Simulation summary

At the HSE06 hybrid DFT level, AlZr₆N₄ (Cmcm, #63) shows a calculated Eg of 0.00 eV.
According to r2SCAN meta-GGA, the (0001) facet of Tl₃Sc₅O₁₂ (R3, #146) has an E_surf of 0.88 J/m².
At the r2SCAN meta-GGA level, RuAs (ruthenium monoarsenide) (Pm3̄m, #221) (remark: the magnetic order is undecided) shows a maximum magnetic moment on an individual atom of 0.32 μ_B, a saturation magnetisation μ_0M_s of 0.14 T, a Fermi-level spin polarization magnitude of 56 % and an energetic preference for ferromagnetism over the lowest-lying alternative ordering of 1 meV per magnetic atom.
According to r2SCAN meta-GGA, a C interstitial in Mo₃Pd₂₅In₄ (P4mm, #99) has a binding energy of an extra carbon atom to the host lattice of -0.51 eV, a volume change on inserting one C atom of 6.8 Å^3 and a Δμ_tot of the cell upon incorporation of a single C atom of 0.00 μ_B.
According to r2SCAN meta-GGA, the (010) surface of NiPbGe (Cmcm) (another cut, no spin) has an E_surf of 0.35 J/m².
At the r2SCAN+U level, the (011̄2) facet of MnHfO₃ (R3c, #161) (remark: may be polar) shows an E_surf of 1.54 J/m².
At the HSE06 hybrid DFT level, CdGa2Se4 (R3) shows a calculated Eg of 2.34 eV. In experiments on CdGa2Se4 (I-4), the band gap is 2.43 eV (single crystal, photoelectric measurements).
At the r2SCAN+rVV10 level, NaZr₆Al₆C₉Sb₂ (P3̄m1, #164) shows a surface area fraction of the dominant form on the equilibrium crystal shape of 59 %, an elongation of the equilibrium crystal shape of 1 and a Wulff shape sphericity Ψ of 0.74.
At the HSE06 hybrid DFT level, Ba₇Cu₈ZnSi₁₆O₄₈ (P1, #1) shows a calculated Eg of 3.73 eV.
According to r2SCAN meta-GGA, FeCoSi2 (P21) has a crystal density of 6.63 g/cm^3, a decomposition energy (negative if stable) of -12 meV/atom, a cohesive energy per atom of 5.08 eV/atom and a N(EF) of 0.14 per eV per atom.
According to r2SCAN meta-GGA, NaMn₄B₄ (P4₂/n, #86) has a net magnetization of 0.98 μB per atom.
According to r2SCAN+rVV10, the (001) surface of Zn4Se3Br2 (I-4m2) has an ionization energy (IE) calculated with a semilocal XC functional of 6.60 eV and a depth of the conduction band minimum below the vacuum level in semilocal DFT of 4.28 eV.
According to r2SCAN+rVV10, rhombohedral perovskite mercury titanate (R3c, #161) has a ΔEf of -2.16 eV/atom.
At the r2SCAN meta-GGA level, the (212) facet of Pd₂AuIn (P4/mmm, #123) shows an E_surf of 1.30 J/m².
At the r2SCAN meta-GGA level, the (110) facet of Hf₃Zr₄TaC₄N₄ (I4/mmm, #139) shows an E_surf of 1.69 J/m².
According to HSE06 hybrid DFT, Sm3YPt4O14 (R-3m) (remark: 4f levels left out) has a calculated lowest direct bandgap of 3.39 eV and a calculated band gap with SOC of 2.83 eV.